First-principles data

Nb$_{2}$PtZn [Pmmm, orthorhombic]; DFT-r2SCAN; nearest neighbours (Nb–Nb) 2.77 Å; nearest neighbours (Pt–Pt) 2.80 Å; nearest neighbours (Zn–Zn) 2.80 Å